| crystal | case | functional | remark | result |
|---|---|---|---|---|
| surface-chlorinated (1̄11)-oriented monoclinic HfO₂ carrying 2.3 terminally bound and 6.9 bridge-bonded Cl per nm² | reaction Cl* + RuO4 → RuO4Cl* (bound by one of its O in the place of that Cl), 1.31 nm² cell | optB88-vdW//r2SCAN+rVV10 | r2SCAN+rVV10 missed its lab check on barriers; includes the strain of a crowded layer | activation barrier (from the adsorbed state) 1.11 eV; transition-state energy (relative to the separated reactants) 0.72 eV |
| methylated amorphous SiO2 (a model of SiOCH), with 2.8 Si-CH3 and 1.4 OH per nm² | reaction C3H9Si* + HNMe2 → C5H15NSi + H* (HNMe2 = dimethylamine) at a full inhibitor layer of (dimethylamino)trimethylsilane (bound by SiMe3(NMe2) + H* → SiC3H9* + C2H7N; 0.7 per nm²), 1.45 nm² cell | HSE06-D3(BJ)//r2SCAN+rVV10 | r2SCAN+rVV10 missed its lab check on layers' densities and losses; one patch of a glass that a learned potential made; the slab may have a lower form | reaction energy (from the separated reactants to the adsorbed products) 0.29 eV; reaction energy (from the separated reactants to the separated products) 1.11 eV; desorption energy of the gaseous product 0.82 eV |
| bare Ru(0001) surface | reaction Ru(tmm)(CO)3 → Ru(tmm)(CO)2* + CO* (Ru(tmm)(CO)3 = tricarbonyl(trimethylenemethane)ruthenium) at a full inhibitor layer of 1,2-ethanedithiol (bound by ethanedithiol → C2H5S2* + ½ H2; 3.2 per nm²), 1.57 nm² cell, gas at 10 Pa | transition-state theory on optB88-vdW//r2SCAN+rVV10 | not checked against measurements; from a constrained structure, not a true saddle; the inhibitors move aside, over an unknown barrier; the product can fall back, so it assumes a further step that takes 1 s; the top may be a constrained point on the way into the layer; with estimated vibrations | log10 of the net rate per site in s⁻¹, ignoring competing reactions (150 °C) 1.6; log10 of the net rate per site in s⁻¹, ignoring competing reactions (250 °C) -0.8; log10 of the net rate per site in s⁻¹, ignoring competing reactions (350 °C) -2.9 |
| TiN (100), bare | reaction [C3H4F3S]* + MoCl5 → Cl* + [C3H4F3S]MoCl4 at a full inhibitor layer of CF3C2H4SH (bound by CF3C2H4SH → C3H4SF3* + ½ H2; 5.6 per nm²), less one molecule per cell,, 1.78 nm² cell, gas at 10 Pa | transition-state theory on rev-vdW-DF2//r2SCAN+rVV10 | not checked against measurements; from a constrained structure, not a true saddle; its electronic state is in doubt; the top may be a constrained point on the way into the layer; with estimated vibrations | log10 of the rate constant of the reaction from the adsorbed state in s⁻¹ (400 °C) 0.0 |
| bare Cu(111) | reaction Ru(chd)(CO)3 → Ru(CO)3* + chd* (Ru(chd)(CO)3 = tricarbonyl(1,3-cyclohexadiene)ruthenium), 0.88 nm² cell, gas at 10 Pa | transition-state theory on r2SCAN+rVV10 | this method missed its lab check on sticking probabilities; a lower path may exist; a lower, reacted state exists; crowded by its periodic images | log10 of the reverse rate constant in s⁻¹ (250 °C) 5.8; log10 of the forward rate per site in s⁻¹, ignoring the reverse reaction (250 °C) 4.2 |
| bare W(110) | reaction Hf(NMe2)4 → C8H23HfN4* + H* (by C-H scission; Hf(NMe2)4 = tetrakis(dimethylamido)hafnium) at a full inhibitor layer of (dimethylamino)dimethyl(3,3,3-trifluoropropyl)silane (bound by SiMe2(C2H4CF3)(NMe2) → SiC6H13NF3* + CH3*; 1.3 per nm²), 1.48 nm² cell, gas at 10 Pa | transition-state theory on r2SCAN+rVV10 | not checked against measurements; an unconfirmed saddle; the inhibitors move aside, over an unknown barrier; with estimated vibrations | Arrhenius activation energy of the reaction from the adsorbed state (250 °C) 0.39 eV; log10 of the prefactor of the reaction from the adsorbed state in s⁻¹ (250 °C) 8.5; log10 of the rate constant of the reaction from the adsorbed state in s⁻¹ (250 °C) 4.8; log10 of the reverse rate constant in s⁻¹ (250 °C) 5.9; log10 of the reaction probability per collision (250 °C) -4.6 |
| NH₂/NH-terminated amorphous Si₃N₄ (4.3 NH₂/nm², 4.3 NH/nm²) | reaction N-H* + Ru(EtCp)2 → N-Ru(EtCp)* + EtCpH (Ru(EtCp)2 = bis(ethylcyclopentadienyl)ruthenium) at a full inhibitor layer of octylphosphonic acid (bound by OctPO3H2 + NH2* → PC8H18O3* + NH3; 4.3 per nm²), 1.16 nm² cell | rev-vdW-DF2//r2SCAN+rVV10 | not checked against measurements; from a constrained structure, not a true saddle; its edge-sharing tetrahedra may be unusually reactive; one patch of a glass that a learned potential made; other bonds change too; the slab has a lower form | transition-state energy (relative to the separated reactants) 8.02 eV; activation barrier (from the adsorbed state) 8.55 eV; shift of the transition-state energy by the inhibitor (inhibited less uninhibited surface, each at its best site) 6.40 eV |
| Cu₂O(100) bearing 5.6 bridging OH per nm², as a model of copper's native oxide, with the product of MoOF₄ reacting at O-H* to give O-MoOF₃* and HF | reaction MoOF3* + H2 → MoHF3(OH)*, 1.43 nm² cell | HSE06-D3(BJ)//r2SCAN+rVV10 | not checked against measurements; its electronic state is in doubt; the precursor's own reaction is doubtful | activation barrier (from the adsorbed state) 1.68 eV; transition-state energy (relative to the separated reactants) 1.57 eV; reaction energy (from the separated reactants to the adsorbed products) 1.01 eV |